First-principles data

According to HSE06 hybrid DFT, an N vacancy near the interface of Al2O3 on GaN(0001) (1.5 Å into the GaN from interface 1, the Ga face, (0001), of GaN against Al2O3, at a site bonded to 4 Ga) (remark: one site in one model; a metastable level; this method missed its lab check) has a transition level above valence band of GaN (0/-1) of 2.74 eV, a transition level below conduction band of GaN (0/-1) of 0.47 eV, a transition level above valence band of amorphous Al2O3 (0/-1) of 3.15 eV and a transition level below conduction band of amorphous Al2O3 (0/-1) of 2.29 eV.
According to TASK, a Ga dangling bond (backed by three N) with added H near the interface of SiO2 on GaN(1-100) (0.6 Å into the GaN from interface 1) (remark: one site in one model; a metastable level in HSE06; a lower structure may be missing; the passivant doesn't stay bonded at the defect; the defect moves or rebonds away from this site; the same calculation in HSE06 missed its lab check) has a transition level above valence band of GaN (+2/+1) of 1.86 eV and a transition level above valence band of GaN (+1/0) of 0.68 eV.